Computed values

HfZrTi<sub>2</sub>Pd<sub>4</sub>Cu<sub>4</sub>Zn<sub>4</sub> [#121] by r²SCAN → density of states within about 0.4 eV of the Fermi energy 0.611 states/eV per atom
MoNi<sub>9</sub>As<sub>2</sub> [#123], +3.6% isotropic strain within the (110) plane by GGA-PBEsol → density of states within about 0.4 eV of the Fermi energy 1.051 states/eV per atom, strain energy E<sub>s</sub> 28.59 meV/atom, avg. in-plane stress (+ = tension) 11.17 GPa
Hf4MnGa [P4/mcc] by HISS+SOC → density of states within about 0.4 eV of the Fermi energy 0.717 states/eV per atom
Mg<sub>3</sub>Y<sub>3</sub>RhCuZn [#190], [1-100]–[11-20] shear strain: +2.25% by GGA-PBEsol → density of states within about 0.4 eV of the Fermi energy 0.718 states/eV per atom, strain energy E<sub>s</sub> 0.801 meV/atom, τ<sub>shear</sub> 0.559 GPa
Zr<sub>4</sub>VCrN<sub>6</sub> [#12] by GGA-PBEsol → density of states within about 0.4 eV of the Fermi energy 0.444 states/eV per atom, spin polarisation near the Fermi level 0.44 %, largest local spin magnetic moment μ<sub>spin</sub> 0.547 Bohr magnetons
Zr<sub>2</sub>Si<sub>5</sub>C<sub>4</sub>Ge<sub>3</sub> [#160], under 1 GPa pressure by GGA-PBEsol → density of states within about 0.4 eV of the Fermi energy 0.334 states/eV per atom
WCr<sub>2</sub>PtC [#123] by GGA-PBEsol → density of states within about 0.4 eV of the Fermi energy 0.921 states/eV per atom, largest local spin magnetic moment μ<sub>spin</sub> 0.676 Bohr magnetons
Ta<sub>2</sub>Pt<sub>2</sub>GeSi [#26], using the Ta<sub>2</sub>Ni<sub>2</sub>GeSi cell parameters by r²SCAN+rVV10 → density of states within about 0.4 eV of the Fermi energy 0.432 states/eV per atom
MgNiAgIn [#111] by GGA-PBEsol → density of states within about 0.4 eV of the Fermi energy 0.394 states/eV per atom
Cu3AsTe4 [Pmn21], +1.5% biaxial strain in the (001) plane, other dimensions held by r²SCAN → density of states within about 0.4 eV of the Fermi energy 0.430 states/eV per atom, strain energy E<sub>s</sub> 4.417 meV/atom, avg. in-plane stress (+ = tension) 1.830 GPa
Y8C2BiPb3 [Amm2], -0.8% biaxial strain in the (001) plane by r²SCAN → density of states within about 0.4 eV of the Fermi energy 0.451 states/eV per atom, strain energy E<sub>s</sub> 1.758 meV/atom, avg. in-plane stress (+ = tension) -1.346 GPa
LiZrIrSn [#215] by SCAN → density of states within about 0.4 eV of the Fermi energy 0.516 states/eV per atom
HfTiVTa2C5 [Pm], +2.4% biaxial strain in the (001) plane by HSE → density of states within about 0.4 eV of the Fermi energy 0.234 states/eV per atom, strain energy E<sub>s</sub> 22.67 meV/atom, avg. in-plane stress (+ = tension) 13.64 GPa
Hf<sub>4</sub>NbCrN<sub>6</sub> [#38] by HSE → density of states within about 0.4 eV of the Fermi energy 0.195 states/eV per atom, spin polarisation near the Fermi level 5.38 %, largest local spin magnetic moment μ<sub>spin</sub> 3.089 Bohr magnetons
Hf<sub>5</sub>PbSe<sub>8</sub> [#12] by r²SCAN+rVV10 → density of states within about 0.4 eV of the Fermi energy 0.420 states/eV per atom
WNbSi<sub>4</sub>C<sub>6</sub> [#156] by HSE → density of states within about 0.4 eV of the Fermi energy 0.235 states/eV per atom
MoCo<sub>2</sub>Al [#225], ferromagnetic alignment by WC → density of states within about 0.4 eV of the Fermi energy 1.077 states/eV per atom, spin polarisation near the Fermi level -5.97 %, largest local spin magnetic moment μ<sub>spin</sub> 1.088 Bohr magnetons
HfZrPt<sub>12</sub>In<sub>2</sub> [#139] by HSE → density of states within about 0.4 eV of the Fermi energy 0.390 states/eV per atom
NbCo3NiAg [Cc] by HSE → density of states within about 0.4 eV of the Fermi energy 0.372 states/eV per atom, spin polarisation near the Fermi level -12.02 %, largest local spin magnetic moment μ<sub>spin</sub> 2.009 Bohr magnetons
Hf2Ti2In2AlGa [Pmm2] by HSE12 → density of states within about 0.4 eV of the Fermi energy 0.436 states/eV per atom
Sc<sub>2</sub>MnPt<sub>9</sub> [#123] by r²SCAN → density of states within about 0.4 eV of the Fermi energy 0.680 states/eV per atom, spin polarisation near the Fermi level 8.98 %, largest local spin magnetic moment μ<sub>spin</sub> 4.212 Bohr magnetons
TiIrGe [Pnma] by HISS → density of states within about 0.4 eV of the Fermi energy 0.484 states/eV per atom
Na<sub>2</sub>VS<sub>2</sub>F [#12] by TM → density of states within about 0.4 eV of the Fermi energy 0.312 states/eV per atom, largest local spin magnetic moment μ<sub>spin</sub> 1.601 Bohr magnetons
NbW [#123] by r²SCAN → density of states within about 0.4 eV of the Fermi energy 0.699 states/eV per atom, ΔE relative to the Fd-3m configuration 18.24 meV/atom
Mn<sub>5</sub>Si<sub>3</sub> [#193], -1% isotropic strain within the (0001) plane by r²SCAN (remark: doubtful: the average over energy may be far from the value at the Fermi level itself, and can even change the other way) → density of states within about 0.4 eV of the Fermi energy 0.932 states/eV per atom
Fe<sub>6</sub>Co<sub>2</sub>Pt<sub>3</sub>Ni [#38], +2.25% isotropic strain within the (100) plane by GGA-PBEsol → density of states within about 0.4 eV of the Fermi energy 0.987 states/eV per atom, spin polarisation near the Fermi level -38.52 %, largest local spin magnetic moment μ<sub>spin</sub> 2.791 Bohr magnetons, avg. in-plane stress (+ = tension) 3.767 GPa
Cu<sub>4</sub>Se<sub>3</sub> [#141] by r²SCAN (remark: doubtful: the average over energy may be far from the value at the Fermi level itself, and can even change the other way) → density of states within about 0.4 eV of the Fermi energy 0.389 states/eV per atom
Hf<sub>2</sub>Te [#12], +3% isotropic strain within the (001) plane by r²SCAN+SOC → density of states within about 0.4 eV of the Fermi energy 0.669 states/eV per atom
Ga8Si3GeO4 [C2], -3% biaxial strain in the (100) plane by r²SCAN → density of states within about 0.4 eV of the Fermi energy 0.055 states/eV per atom, strain energy E<sub>s</sub> 17.56 meV/atom, avg. in-plane stress (+ = tension) -5.668 GPa
Sc<sub>3</sub>IrRhPb [#139] by optB88-vdW → density of states within about 0.4 eV of the Fermi energy 0.593 states/eV per atom
Ta<sub>2</sub>Mo<sub>2</sub>S<sub>7</sub>Te [#156] by HSE06+D3(BJ) → density of states within about 0.4 eV of the Fermi energy 0.279 states/eV per atom
Ca3La6BC2Ga3 [C2/m] by optB88-vdW → density of states within about 0.4 eV of the Fermi energy 0.948 states/eV per atom